Calculated properties

We ran PBEsol+SOC on D019 WIr3 (P63/mmc) and found that its square root of the mean-square Fermi velocity is 0.46 ×10⁶ m/s, its ħω_ln is 19 meV, its Allen–Dynes root-mean-square phonon frequency ω_2 is 20 meV, its λ⟨(ħω)²⟩ is 140 meV², its λ-weighted median phonon energy is 19 meV and its high-energy cut-off of the phonon spectrum is 27 meV.
When RbCeTe2 (R-3m) is calculated with r2SCAN+rVV10, the Rb c-axis RMS displacement at 298 K is 0.132 Å, the rms thermal displacement of Rb atoms normal to the c axis at 298 K is 0.149 Å, the Ce c-axis RMS displacement at 298 K is 0.120 Å, the rms thermal displacement of Ce atoms normal to the c axis at 298 K is 0.100 Å, the Te c-axis RMS displacement at 298 K is 0.116 Å and the rms thermal displacement of Te atoms normal to the c axis at 298 K is 0.113 Å.
We ran r2SCAN on NbP (I41md) (at 300 K) and found that its frequency at 50% cumulative lattice thermal conductivity is 107 cm⁻¹ and its frequency at 90% cumulative lattice thermal conductivity is 201 cm⁻¹.
When conduction-band electrons in LaZnPO (P4/nmm) is calculated with r2SCAN+SOC (remark: The undoped crystal's own electrons and holes change the coefficient by 10 μV/K or more up to 10¹⁸ per cm³ at 900 K, and the second set's often at heavier doping and lower temperature too. Those values hang on the gap, and on giving electrons and holes the same relaxation time. r2SCAN usually makes a gap too narrow. HSE06 gives these bands a gap of 1.40 eV), the (S²σ/τ)_max at T = 300 K is 3.1 ×10¹⁰ W/(m K² s), the (S²σ/τ)_max at T = 600 K is 8.6 ×10¹⁰ W/(m K² s) and the (S²σ/τ)_max at T = 900 K is 15 ×10¹⁰ W/(m K² s).
We ran r2SCAN+U on Fe3BO6 (Pnma) (at 300 K) and found that its κ_L along a in a single 100 nm grain is 4.2 W/(m·K), its intragrain lattice thermal conductivity along b for a grain size of 100 nm is 5.0 W/(m·K) and its lattice thermal conductivity κ_L of an individual 100 nm crystallite along the c axis is 4.8 W/(m·K).
We ran r2SCAN on α-AgGaO2 (at 300 K) and found that its percentage ratio of third-order to harmonic forces under classical thermal sampling is 17, its percentage contribution of four-phonon processes to the scattering of heat-carrying phonons is 14 and its wave-like tunneling share of κ_L in percent is 1.
When cinnabar-type HgSe (P3221) (at 300 K) is calculated with r2SCAN+rVV10, the κ_ph ∥ a is 0.59 W/(m·K), the κ_lat (b axis) is 0.59 W/(m·K) and the c-axis lattice thermal conductivity is 0.80 W/(m·K). In experiments on HgSe (F-43m), the thermal conductivity is 0.01 W/(cm K) (300 K, lattice part) and the thermal conductivity is 1 W/(m K) (300 K).
We ran r2SCAN on MgZnS2 (Pna21) (remark: signs depend on the cell's orientation) and found that its electronic part of the linear electro-optic coefficient r33 is -0.72 pm/V, its electronic part of the linear electro-optic coefficient r42 is 0.37 pm/V, its electronic part of the linear electro-optic coefficient r51 is 0.37 pm/V, its electronic part of the linear electro-optic coefficient r13 is 0.38 pm/V and its electronic part of the linear electro-optic coefficient r23 is 0.38 pm/V.